Simulation summary

DFT (PBEsol) gives ThRu₂ (Fd-3m) (biaxial ε∥ = +2%, (001) plane) a lowest optical phonon at the zone centre (negative if imaginary) of 23.98 cm⁻¹.
SevenNet-l3i5 (machine-learned potential) gives Na2ZnMnO4 (P-6m2) a lowest optical phonon at the zone centre (negative if imaginary) of -64.64 cm⁻¹.
DFT (PBEsol) predicts that ordered ZnS₀.₅Se₀.₅ (P-4m2) (uniaxial strain ε = -0.5% along [100]) has a lowest optical phonon at the zone centre (negative if imaginary) of 69.57 cm⁻¹.
r2SCAN meta-GGA predicts that InCu₇O₄ (C2/m) (biaxial ε∥ = -3%, (001) plane) (remark: doubtful) has a lowest optical phonon at the zone centre (negative if imaginary) of 31.72 cm⁻¹.
DFT (PBE) predicts that BN (boron nitride) (F-43m) (under biaxial strain of -2.4% in the (001) plane, other dimensions fixed) has a lowest optical phonon at the zone centre (negative if imaginary) of 1081 cm⁻¹ and a mean electronic relative permittivity of 4.563. Experiment gives unstrained BN (zincblende, F-43m) an electronic permittivity of 4.5.
DFT (PBEsol) gives a 2D sheet of TaS₂ (tantalum disulphide) a lowest optical phonon at the zone centre (negative if imaginary) of 225.5 cm⁻¹.
DFT (PBE) gives Be₃CaO₄ (I-42m) a lowest optical phonon at the zone centre (negative if imaginary) of 240.7 cm⁻¹.
DFT (PBE) predicts that tetragonal perovskite lead(II) titanate (uniaxial strain ε = +1.6% along [001]) has a lowest optical phonon at the zone centre (negative if imaginary) of 93.61 cm⁻¹, a mean electronic relative permittivity of 6.069, a long-wavelength refractive index (mean over directions) of 2.463 and a birefringence (extraordinary less ordinary index) of -0.055. Experiment gives unstrained PbTiO3 (P4mm) an electronic permittivity of 7 (300 K) and a refractive index of 2.668 (ceramic, at 633 nm).